DFT results

According to r²SCAN-L, orthorhombic PdB (Cmcm, No. 63) (lattice fixed to that of NiB) has a calculated band gap of 0.00 eV.
According to HSE06+D3(BJ), orthorhombic tantala (Pmmn, No. 59) has a calculated band gap of 3.79 eV. As measured, Ta2O5 (phase not stated) has a band gap of 4.0 eV (n-type).
According to r²SCAN-L, NaAlSe2 (R3m) has a calculated band gap of 1.91 eV.
At the HSE06+D3(BJ) level, rhombohedral Mo2SSe2Te (R3m, No. 160) (biaxially strained by +1.2% in the (0001) plane) shows a calculated band gap of 0.59 eV.
According to HSE06, rhombohedral B4N2PAs (R3m, No. 160) (uniaxial strain ∥ [11-20]: +1.6%) has a calculated band gap of 0.60 eV.
At the DD-RSH-CAM level, Sr4AlGa3O10 (Fmm2) (on the lattice of Ca4AlGa3O10) shows a calculated band gap of 6.18 eV.
At the HSE06 level, rhombohedral InAl6N7 (R3m, No. 160) (uniaxially strained by +1% along [0001], zero transverse strain) shows a calculated band gap of 2.42 eV.
According to HSE06, hexagonal HfPtGe (P6_3mc, No. 186) has a calculated band gap of 0.00 eV.
According to r²SCAN, monoclinic Ba2AuIn3 (Cm, No. 8) (biaxially strained by +1.5% in the (001) plane) has a calculated band gap of 0.00 eV.
According to GW (G0W0 from PBEsol), trigonal MgZn5Te6 (P3m1, No. 156) (+1.6% biaxial strain parallel to (10-10), zero out-of-plane strain) has a calculated band gap of 1.99 eV.
At the HISS level, trigonal Ga2NAs (P3m1, No. 156) (biaxially strained by +1% in the (0001) plane) shows a calculated band gap of 0.00 eV.
According to HISS+SOC, CoPtW2P4 (P-3m1) (on the lattice of CoNiW2P4) has a calculated band gap of 0.00 eV.
At the rMS-RPBEl level, gamma-Ge3N4 (Fd-3m) (+2% uniaxial strain along [001], other dimensions held) shows a calculated band gap of 1.94 eV.
According to HSE06, tetragonal LaLuV2O8 (I-4m2, No. 119) (biaxially strained by +1% in the (001) plane) has a calculated band gap of 4.65 eV.
According to HSE06, rhombohedral In3Ga5P2As6 (R3m, No. 160) (under 2 GPa) has a calculated band gap of 0.81 eV.
At the HSE06 level, monoclinic ordered Sr0.25Ca0.75O2 (P2, No. 3) shows a calculated band gap of 5.20 eV.